Simulation summary

BeLi2I4 [I-42m, #121] by r²SCAN shifted to the HSE06 gap with spin–orbit coupling -> onset of direct absorption at 1 per μm 5.40 eV, calculated onset above band gap 0.39 eV, onset of direct absorption at 10 per μm 5.92 eV, direct absorption at 589 nm 0.00 per μm, efficiency of an ideal solar cell 0.5 μm thick by direct absorption 0.0 %
Sc3Zn2Ga3 [Cmcm] by DFT-r2SCAN -> magnetisation 0.064 T, spin polarisation at Fermi level 25 %